Calculated properties

Calculations on a substitutional Bi impurity at the Te site in tetragonal MnZn3Te4 (P-42m) (1 in 16) with DFT-r2SCAN yield a total magnetization of the cell of 1 μB and a maximum local spin moment of 4.485 μB.